[PET-OMAD-S (machine-learned potential)] silver rhodium selenide (AgRhSe2) in R-3m (remark: without LO-TO splitting): highest-frequency Γ mode without LO–TO splitting = 218 cm-1